Simulation summary

A neutral Cu-on-Rh antisite in delafossite CuRhO2 (R-3m) (28-atom simulation cell) was studied in PBE, where its mean outward shift of the defect site's first shell of neighbours equals 0.026 Å and its largest shift of a host atom equals 0.096 Å.